{"formula": "Co1 Pt3", "sg": "R-3m", "xc": "PBEsol", "formation energy from the elements [eV atom⁻¹]": 0.0}
{"formula": "ordered Mg0.5Cd0.5SnO3", "sg": "R3", "xc": "SevenNet-0 (machine-learned potential)", "formation energy from the elements [eV atom⁻¹]": -1.8}
{"formula": "Ac1 Na1 Po2", "sg": "R-3m", "xc": "r²SCAN", "formation energy from the elements [eV atom⁻¹]": -1.4}
{"formula": "Cu21 Ge1 Si2", "sg": "Immm", "xc": "HSE06", "formation energy from the elements [eV atom⁻¹]": 0.0}
{"formula": "ordered BiInTe2.5S0.5", "sg": "Pm", "xc": "rVV10", "formation energy from the elements [eV atom⁻¹]": -0.3}
{"formula": "Fe1 Ir2 Rh1", "sg": "I-4m2", "xc": "r²SCAN", "formation energy from the elements [eV atom⁻¹]": -0.1}
{"formula": "I1 N1 U1", "sg": "P4/nmm", "case": "two-dimensional structure, 1 monolayer", "xc": "rVV10", "formation energy from the elements [eV atom⁻¹]": -1.6}
{"formula": "Hg1 Li2 S3 Sn1 Te1", "sg": "Cm", "xc": "PBEsol", "formation energy from the elements [eV atom⁻¹]": -0.7}